Relaxed structures from a DFT study of Nb on Si's site at the Lomer edge dislocation in Si (Fd-3m)

They can include metastable forms and reference structures, such as a clean host or a free molecule. Learned potentials proposed many of the starting structures, and made any amorphous part.

The defect in the dipole's cell (NbSi559, net moment 2.4 μB), relaxed in r2SCAN:
560
Lattice="19.118 -19.3038 -1.9265 19.1181 19.3038 1.9234 0 0 15.3992" pbc="T T T"
Si 19.205 -17.247 -0.001
Si 21.218 -15.865 -0.002
Si 17.403 -15.829 0.005
Si 15.894 -11.682 -0.002
Si 19.631 -11.736 -0.002
Si 23.469 -11.733 -0.002
Si 12.126 -11.56 -0.002
Si 25.446 -10.37 -0.001
Si 10.195 -10.293 -0.001
Si 14.051 -10.295 -0.001
Si 17.783 -10.319 -0.002
Si 21.552 -10.342 -0.002
Si 8.271 -6.473 0
Si 12.111 -6.473 -0.001
Si 15.821 -6.309 -0.001
Si 19.525 -6.192 -0.002
Si 23.396 -6.162 -0.002
Si 27.337 -6.062 0.014
Si 31.29 -6.063 0.014
Si 10.192 -5.237 0
Si 6.49 -5.022 0
Si 13.894 -5.021 -0.001
Si 17.574 -4.812 -0.002
Si 21.39 -4.804 -0.003
Si 25.285 -4.734 -0.01
Si 29.313 -4.658 0.031
Si 33.341 -4.736 -0.01
Si 9.001 -1.243 0
Si 11.381 -1.243 0
Si 5.415 -0.763 0
Si 14.967 -0.762 -0.001
Si 1.55 -0.706 0
Si 18.835 -0.705 0
Si 22.706 -0.661 -0.002
Si 35.921 -0.662 -0.003
Si 26.589 -0.514 0
Si 32.04 -0.513 0
Si 18.849 -18.592 1.922
Si 17.588 -14.478 1.927
Si 21.397 -14.495 1.923
Si 19.536 -13.101 1.925
Si 23.395 -13.135 1.923
Si 15.826 -12.995 1.923
Si 10.192 -9.013 1.924
Si 14.048 -9.01 1.924
Si 17.781 -8.983 1.923
Si 21.551 -8.952 1.923
Si 25.441 -8.946 1.931
Si 29.312 -8.926 1.923
Si 8.261 -7.747 1.925
Si 12.125 -7.747 1.925
Si 15.892 -7.621 1.924
Si 19.625 -7.56 1.923
Si 23.468 -7.567 1.922
Si 27.358 -7.5 1.93
Si 10.191 -3.992 1.925
Si 6.582 -3.721 1.925
Si 13.799 -3.721 1.924
Si 17.381 -3.456 1.923
Si 21.211 -3.432 1.921
Si 25.162 -3.34 1.917
Si 33.466 -3.342 1.917
Si 29.315 -3.111 1.901
Si 8.503 -2.476 1.925
Si 11.879 -2.476 1.925
Si 4.986 -2.096 1.925
Si 15.396 -2.094 1.924
Si 19.195 -2.049 1.924
Si 23.056 -2.017 1.92
Si 35.571 -2.018 1.919
Si 27.05 -1.885 1.906
Si 31.58 -1.885 1.905
Si 7.939 1.897 1.925
Si 12.444 1.897 1.925
Si 3.942 2.024 1.925
Si 16.443 2.023 1.925
Si 20.301 2.055 1.925
Si 24.083 2.114 1.936
Si 34.545 2.116 1.933
Si 27.629 2.47 1.914
Si 31.001 2.471 1.914
Si 10.191 3.114 1.925
Si 6.045 3.346 1.924
Si 14.339 3.344 1.925
Si 18.288 3.437 1.926
Si 22.108 3.472 1.932
Si 25.707 3.717 1.923
Si 32.924 3.718 1.921
Si 29.315 3.99 1.922
Si 8.257 7.485 1.925
Si 12.13 7.484 1.925
Si 16.037 7.568 1.925
Si 19.875 7.565 1.925
Si 23.611 7.62 1.923
Si 27.379 7.744 1.922
Si 10.194 8.928 1.924
Si 14.059 8.932 1.925
Si 17.953 8.958 1.925
Si 21.724 8.983 1.924
Si 25.457 9.009 1.923
Si 23.681 12.994 1.924
Si 16.111 13.14 1.924
Si 19.979 13.109 1.924
Si 18.116 14.498 1.923
Si 21.93 14.489 1.923
Si 19.2 -17.25 3.847
Si 21.214 -15.868 3.847
Si 17.392 -15.84 3.847
Si 15.893 -11.682 3.848
Si 19.632 -11.734 3.848
Si 12.125 -11.558 3.848
Si 10.195 -10.292 3.849
Si 14.05 -10.294 3.849
Si 17.782 -10.319 3.848
Si 21.553 -10.342 3.848
Si 8.27 -6.472 3.85
Si 12.111 -6.472 3.849
Si 15.823 -6.308 3.848
Si 19.529 -6.191 3.847
Si 23.398 -6.163 3.846
Si 27.353 -6.031 3.842
Si 31.274 -6.032 3.842
Si 10.191 -5.237 3.85
Si 6.488 -5.022 3.85
Si 13.896 -5.021 3.849
Si 17.577 -4.812 3.848
Si 21.395 -4.803 3.847
Si 25.289 -4.735 3.844
Si 33.337 -4.737 3.844
Si 29.314 -4.557 3.841
Si 9 -1.243 3.849
Si 5.41 -0.764 3.85
Si 14.971 -0.763 3.849
Si 1.541 -0.708 3.849
Si 18.843 -0.707 3.848
Si 22.721 -0.667 3.846
Si 35.905 -0.667 3.845
Si 26.663 -0.548 3.84
Si 31.967 -0.548 3.839
Si 7.544 0.547 3.849
Si 12.838 0.547 3.849
Si 3.603 0.669 3.849
Si 16.782 0.669 3.849
Si 20.66 0.71 3.848
Si 24.531 0.769 3.849
Si 34.1 0.77 3.846
Si 28.124 1.241 3.843
Si 30.507 1.241 3.844
Si 10.193 4.574 3.85
Si 6.17 4.743 3.85
Si 25.61 5.018 3.847
Si 33.016 5.02 3.845
Si 29.313 5.234 3.847
Si 8.231 6.038 3.85
Si 12.154 6.037 3.85
Si 23.683 6.307 3.849
Si 27.394 6.471 3.848
Si 31.235 6.471 3.847
Si 17.954 10.349 3.849
Si 21.724 10.319 3.849
Si 25.455 10.293 3.848
Si 16.038 11.735 3.848
Si 19.88 11.741 3.849
Si 23.612 11.681 3.849
Si 22.119 15.845 3.848
Si 18.294 15.87 3.847
Si 20.31 17.253 3.847
Si 23.466 -11.736 3.851
Si 25.443 -10.375 3.853
Si 11.381 -1.243 3.85
Si 14.215 4.741 3.85
Si 18.108 4.807 3.85
Si 21.918 4.822 3.854
Si 16.109 6.167 3.851
Si 19.97 6.2 3.852
Si 14.066 10.356 3.858
Si 12.149 11.802 3.857
Si 18.849 -18.593 5.773
Si 17.587 -14.48 5.767
Si 21.394 -14.498 5.771
Si 19.535 -13.103 5.77
Si 23.392 -13.14 5.772
Si 15.825 -12.995 5.772
Si 10.192 -9.013 5.774
Si 14.048 -9.01 5.773
Si 17.782 -8.982 5.772
Si 21.553 -8.951 5.772
Si 25.45 -8.931 5.772
Si 29.312 -8.922 5.772
Si 8.261 -7.747 5.775
Si 12.125 -7.746 5.775
Si 15.893 -7.621 5.774
Si 19.627 -7.559 5.772
Si 23.47 -7.565 5.772
Si 27.377 -7.474 5.772
Si 10.191 -3.992 5.774
Si 6.581 -3.721 5.775
Si 13.8 -3.72 5.774
Si 17.383 -3.456 5.772
Si 21.214 -3.433 5.772
Si 25.165 -3.341 5.772
Si 33.462 -3.342 5.772
Si 29.315 -3.112 5.772
Si 8.503 -2.476 5.774
Si 11.879 -2.476 5.775
Si 4.985 -2.097 5.775
Si 15.398 -2.095 5.774
Si 19.198 -2.05 5.774
Si 23.059 -2.018 5.773
Si 35.568 -2.019 5.771
Si 27.059 -1.89 5.772
Si 31.57 -1.89 5.771
Si 7.938 1.896 5.774
Si 12.445 1.896 5.774
Si 3.939 2.022 5.774
Si 16.446 2.022 5.774
Si 20.307 2.052 5.773
Si 24.103 2.097 5.773
Si 34.525 2.1 5.77
Si 27.627 2.471 5.771
Si 31.002 2.472 5.771
Si 10.191 3.112 5.774
Si 6.043 3.344 5.774
Si 14.341 3.343 5.774
Si 18.292 3.434 5.774
Si 22.119 3.461 5.775
Si 25.707 3.718 5.773
Si 32.923 3.719 5.771
Si 29.315 3.989 5.772
Si 8.257 7.485 5.775
Si 12.13 7.484 5.775
Si 16.039 7.565 5.778
Si 19.873 7.568 5.774
Si 23.612 7.62 5.774
Si 27.379 7.745 5.772
Si 10.193 8.93 5.774
Si 14.062 8.927 5.78
Si 17.952 8.96 5.774
Si 21.724 8.983 5.774
Si 25.457 9.009 5.773
Si 23.679 12.994 5.773
Si 16.109 13.138 5.773
Si 19.975 13.11 5.773
Si 18.111 14.499 5.772
Si 21.927 14.489 5.773
Si 19.204 -17.248 7.696
Si 21.217 -15.867 7.697
Si 17.403 -15.83 7.691
Si 15.894 -11.683 7.697
Si 19.63 -11.737 7.696
Si 23.466 -11.737 7.693
Si 12.125 -11.56 7.698
Si 25.443 -10.375 7.691
Si 10.195 -10.294 7.699
Si 14.05 -10.295 7.698
Si 17.782 -10.32 7.697
Si 21.551 -10.344 7.696
Si 8.27 -6.472 7.699
Si 12.111 -6.472 7.699
Si 15.823 -6.308 7.698
Si 19.529 -6.191 7.697
Si 23.398 -6.164 7.698
Si 27.353 -6.031 7.702
Si 31.274 -6.032 7.702
Si 10.192 -5.237 7.699
Si 6.488 -5.022 7.699
Si 13.896 -5.021 7.699
Si 17.577 -4.812 7.698
Si 21.395 -4.803 7.698
Si 25.289 -4.735 7.7
Si 33.337 -4.737 7.7
Si 29.314 -4.557 7.702
Si 9 -1.243 7.699
Si 11.381 -1.243 7.7
Si 5.41 -0.764 7.699
Si 14.971 -0.763 7.698
Si 1.541 -0.708 7.699
Si 18.843 -0.708 7.698
Si 22.721 -0.667 7.698
Si 35.905 -0.667 7.697
Si 26.663 -0.548 7.704
Si 31.967 -0.548 7.703
Si 7.544 0.547 7.699
Si 12.838 0.547 7.699
Si 3.603 0.669 7.699
Si 16.782 0.669 7.699
Si 20.659 0.71 7.699
Si 24.531 0.769 7.698
Si 34.1 0.77 7.696
Si 28.124 1.242 7.699
Si 30.507 1.241 7.699
Si 10.193 4.572 7.699
Si 6.17 4.741 7.698
Si 14.216 4.74 7.699
Si 18.111 4.803 7.699
Si 21.919 4.822 7.694
Si 25.61 5.018 7.699
Si 33.016 5.019 7.697
Si 29.313 5.234 7.696
Si 8.231 6.036 7.699
Si 12.154 6.035 7.699
Si 16.113 6.16 7.699
Si 19.971 6.199 7.696
Si 23.684 6.307 7.698
Si 27.394 6.47 7.697
Si 31.234 6.47 7.696
Si 17.953 10.35 7.699
Si 21.722 10.32 7.699
Si 25.454 10.293 7.698
Si 14.056 10.371 7.699
Si 16.036 11.737 7.699
Si 19.878 11.742 7.698
Si 23.611 11.681 7.698
Si 12.13 11.829 7.698
Si 22.117 15.845 7.698
Si 18.291 15.869 7.698
Si 20.307 17.252 7.697
Si 18.858 -18.591 9.622
Si 17.587 -14.481 9.621
Si 21.397 -14.495 9.621
Si 19.535 -13.103 9.622
Si 23.395 -13.135 9.621
Si 15.826 -12.996 9.623
Si 10.192 -9.014 9.624
Si 14.048 -9.011 9.623
Si 17.781 -8.983 9.622
Si 21.551 -8.953 9.621
Si 25.44 -8.946 9.613
Si 29.312 -8.927 9.621
Si 8.261 -7.747 9.624
Si 12.125 -7.747 9.624
Si 15.892 -7.622 9.623
Si 19.625 -7.561 9.622
Si 23.467 -7.568 9.622
Si 27.358 -7.5 9.614
Si 10.191 -3.992 9.624
Si 6.582 -3.721 9.624
Si 13.799 -3.72 9.623
Si 17.381 -3.456 9.622
Si 21.211 -3.432 9.623
Si 25.162 -3.34 9.626
Si 33.466 -3.342 9.626
Si 29.315 -3.112 9.642
Si 8.503 -2.476 9.624
Si 11.879 -2.476 9.624
Si 4.986 -2.096 9.624
Si 15.396 -2.094 9.624
Si 19.195 -2.049 9.624
Si 23.056 -2.017 9.625
Si 35.571 -2.018 9.623
Si 27.05 -1.885 9.638
Si 31.58 -1.885 9.637
Si 7.939 1.897 9.623
Si 12.444 1.897 9.624
Si 3.942 2.023 9.623
Si 16.444 2.022 9.623
Si 20.302 2.053 9.623
Si 24.083 2.114 9.61
Si 34.544 2.116 9.608
Si 27.629 2.47 9.629
Si 31 2.471 9.628
Si 10.191 3.112 9.624
Si 6.045 3.344 9.623
Si 14.34 3.343 9.624
Si 18.289 3.435 9.625
Si 22.108 3.472 9.617
Si 25.707 3.717 9.623
Si 32.924 3.717 9.621
Si 29.315 3.99 9.622
Si 8.257 7.484 9.622
Si 12.13 7.484 9.622
Si 16.039 7.565 9.62
Si 19.876 7.564 9.623
Si 23.612 7.62 9.623
Si 27.379 7.744 9.622
Si 10.193 8.929 9.623
Si 14.062 8.927 9.617
Si 17.954 8.957 9.623
Si 21.724 8.982 9.623
Si 25.457 9.008 9.623
Si 23.679 12.994 9.623
Si 16.109 13.138 9.624
Si 19.975 13.11 9.623
Si 18.111 14.499 9.624
Si 21.927 14.489 9.623
Si 19.206 -17.247 11.547
Si 21.219 -15.865 11.547
Si 17.399 -15.834 11.547
Si 15.894 -11.682 11.547
Si 19.631 -11.737 11.547
Si 23.468 -11.733 11.546
Si 12.126 -11.56 11.548
Si 25.445 -10.37 11.546
Si 10.195 -10.294 11.549
Si 14.051 -10.295 11.548
Si 17.783 -10.319 11.547
Si 21.552 -10.343 11.547
Si 8.271 -6.473 11.549
Si 12.111 -6.473 11.548
Si 15.821 -6.309 11.547
Si 19.525 -6.192 11.546
Si 23.396 -6.162 11.546
Si 27.338 -6.061 11.53
Si 31.289 -6.063 11.53
Si 10.191 -5.237 11.549
Si 6.49 -5.022 11.549
Si 13.894 -5.021 11.548
Si 17.574 -4.812 11.548
Si 21.39 -4.804 11.548
Si 29.313 -4.655 11.515
Si 9.001 -1.243 11.549
Si 11.381 -1.244 11.549
Si 5.415 -0.763 11.549
Si 14.967 -0.762 11.548
Si 1.55 -0.706 11.548
Si 18.835 -0.706 11.547
Si 22.706 -0.662 11.547
Si 35.92 -0.662 11.545
Si 26.59 -0.514 11.544
Si 32.039 -0.513 11.543
Si 7.546 0.548 11.549
Si 12.836 0.548 11.549
Si 3.608 0.671 11.549
Si 16.777 0.67 11.549
Si 20.651 0.712 11.548
Si 24.499 0.795 11.53
Si 34.132 0.796 11.528
Si 28.119 1.225 11.549
Si 30.512 1.225 11.549
Si 10.192 4.574 11.548
Si 6.171 4.743 11.548
Si 14.215 4.741 11.549
Si 18.108 4.807 11.548
Si 21.92 4.82 11.547
Si 25.609 5.017 11.548
Si 33.017 5.018 11.546
Si 29.313 5.234 11.547
Si 8.231 6.038 11.548
Si 12.154 6.037 11.548
Si 16.109 6.167 11.548
Si 19.972 6.198 11.548
Si 23.683 6.307 11.548
Si 27.393 6.469 11.547
Si 31.235 6.469 11.546
Si 17.955 10.348 11.548
Si 21.723 10.319 11.548
Si 25.455 10.292 11.547
Si 14.066 10.356 11.539
Si 16.039 11.734 11.549
Si 19.88 11.741 11.548
Si 23.612 11.681 11.547
Si 12.148 11.803 11.541
Si 22.119 15.845 11.548
Si 18.294 15.87 11.549
Si 20.31 17.253 11.548
Si 25.285 -4.735 11.553
Si 33.341 -4.736 11.553
Si 18.858 -18.59 13.473
Si 17.587 -14.481 13.473
Si 21.397 -14.495 13.472
Si 19.535 -13.103 13.473
Si 23.395 -13.135 13.472
Si 15.826 -12.995 13.472
Si 10.192 -9.014 13.473
Si 14.048 -9.011 13.473
Si 17.782 -8.983 13.472
Si 21.553 -8.951 13.472
Si 25.449 -8.936 13.472
Si 29.312 -8.927 13.472
Si 8.261 -7.747 13.474
Si 12.125 -7.747 13.474
Si 15.893 -7.621 13.473
Si 19.626 -7.56 13.472
Si 23.47 -7.565 13.472
Si 27.371 -7.488 13.471
Si 10.191 -3.993 13.474
Si 6.586 -3.722 13.474
Si 13.795 -3.721 13.473
Si 17.369 -3.457 13.472
Si 21.182 -3.433 13.472
Si 25.103 -3.323 13.471
Si 33.525 -3.325 13.471
Nb 29.316 -3.023 13.474
Si 8.505 -2.476 13.474
Si 11.877 -2.476 13.475
Si 4.993 -2.096 13.474
Si 15.389 -2.094 13.473
Si 19.178 -2.049 13.473
Si 23.017 -2.022 13.473
Si 35.611 -2.023 13.471
Si 26.93 -1.828 13.472
Si 31.7 -1.827 13.471
Si 7.94 1.898 13.474
Si 12.443 1.897 13.474
Si 3.942 2.024 13.474
Si 16.443 2.023 13.474
Si 20.301 2.055 13.473
Si 24.089 2.107 13.473
Si 34.539 2.11 13.47
Si 27.631 2.468 13.471
Si 30.999 2.468 13.471
Si 10.191 3.114 13.474
Si 6.045 3.346 13.473
Si 14.339 3.344 13.474
Si 18.288 3.437 13.474
Si 22.112 3.467 13.474
Si 25.708 3.714 13.473
Si 32.922 3.715 13.471
Si 29.315 3.989 13.472
Si 8.257 7.485 13.473
Si 12.13 7.484 13.473
Si 16.037 7.568 13.473
Si 19.875 7.565 13.474
Si 23.611 7.62 13.473
Si 27.379 7.744 13.472
Si 10.193 8.928 13.473
Si 14.059 8.932 13.473
Si 17.953 8.958 13.474
Si 21.723 8.983 13.473
Si 25.457 9.008 13.473
Si 23.681 12.994 13.472
Si 16.111 13.139 13.473
Si 19.979 13.109 13.472
Si 18.117 14.498 13.474
Si 21.93 14.489 13.473
Si 7.546 0.548 15.399
Si 12.836 0.548 15.399
Si 3.609 0.671 15.399
Si 16.777 0.671 15.399
Si 20.65 0.713 15.399
Si 24.499 0.796 15.416
Si 34.132 0.797 15.414
Si 28.119 1.225 15.393
Si 30.512 1.225 15.394
Si 10.193 4.575 15.399
Si 6.171 4.743 15.398
Si 14.215 4.741 15.399
Si 18.108 4.807 15.399
Si 21.92 4.82 15.4
Si 25.609 5.017 15.397
Si 33.018 5.018 15.395
Si 29.313 5.234 15.396
Si 8.231 6.038 15.399
Si 12.154 6.037 15.399
Si 16.109 6.167 15.399
Si 19.972 6.198 15.399
Si 23.683 6.307 15.398
Si 27.393 6.469 15.397
Si 31.235 6.469 15.396
Si 17.953 10.349 15.399
Si 21.723 10.319 15.398
Si 25.454 10.292 15.397
Si 14.058 10.366 15.398
Si 16.036 11.736 15.398
Si 19.879 11.742 15.398
Si 23.612 11.681 15.398
Si 12.136 11.815 15.398
Si 22.131 15.844 15.398
Si 18.324 15.869 15.398
Si 20.327 17.254 15.397
